Within HSEsol, Cr₃MnW₂ [Amm2] is found to have a density of states N(E) averaged over approximately E_F ± 0.2 eV of 0.544 states/eV per atom.
CaPdZnGa [R3m] was studied in TASK, where its density of states N(E) averaged over approximately E_F ± 0.2 eV equals 0.420 states/eV per atom and its ⟨v_F⟩ equals 6.982 10⁵ m/s.
Zn₂PdY₃ [P3̄m1] was studied in HSE12s, where its density of states N(E) averaged over approximately E_F ± 0.2 eV equals 0.485 states/eV per atom.
CdSb₂ [I4₁22] (+0.75% equibiaxial strain in (110)) was studied in DFT-LDA, where its density of states N(E) averaged over approximately E_F ± 0.2 eV equals 0.133 states/eV per atom, its strain energy E_s equals 0.962 meV per atom and its average in-plane stress (tensile positive) equals 0.615 GPa.
Within r²SCAN, ScZrLa₂Ge₂ [Immm] (4 GPa) is found to have a density of states N(E) averaged over approximately E_F ± 0.2 eV of 1.167 states/eV per atom.
Within r²SCAN, GaNi₂Co [P4/mmm] (uniaxially strained by -2% along [001]) is found to have a density of states N(E) averaged over approximately E_F ± 0.2 eV of 0.595 states/eV per atom, a ⟨v_F⟩ of 2.853 10⁵ m/s, a spin polarization near the Fermi level of -63.38 %, a largest on-site spin moment of 1.795 μB, a strain energy E_s of 1.933 meV per atom and a longitudinal stress in uniaxial tension (+) or compression (−) of -2.640 GPa.
Within optB86b-vdW, ZnRhSr [Imma] is found to have a density of states N(E) averaged over approximately E_F ± 0.2 eV of 0.476 states/eV per atom.
ZnTi5 [P-6m2] was studied in HSE, where its density of states N(E) averaged over approximately E_F ± 0.2 eV equals 0.483 states/eV per atom.
PbNi₃ [P6₃/mmc] was studied in GGA-PBEsol, where its density of states N(E) averaged over approximately E_F ± 0.2 eV equals 0.693 states/eV per atom, its isotropic shear modulus μ (Hill approximation) equals 60.02 GPa, its VRH Young's modulus equals 160.6 GPa, its C11 equals 241.9 GPa, its C12 equals 118.5 GPa and its C13 equals 119.8 GPa.
Within MS-PBEl, Ta2RuRh [Fm-3m] is found to have a density of states N(E) averaged over approximately E_F ± 0.2 eV of 1.412 states/eV per atom and a ⟨v_F⟩ of 3.266 10⁵ m/s.
MoNbVP₃ [R3] (-1.6% equibiaxial strain in (0001)) was studied in r²SCAN, where its density of states N(E) averaged over approximately E_F ± 0.2 eV equals 0.492 states/eV per atom, its strain energy E_s equals 6.793 meV per atom and its average in-plane stress (tensile positive) equals -4.671 GPa.
Within HSE, PtTiSr [P4/nmm] is found to have a density of states N(E) averaged over approximately E_F ± 0.2 eV of 0.743 states/eV per atom, an isotropic shear modulus μ (Hill approximation) of 23.65 GPa, a VRH Young's modulus of 60.59 GPa, a C11 of 117.0 GPa, a C12 of 46.94 GPa and a C13 of 34.79 GPa.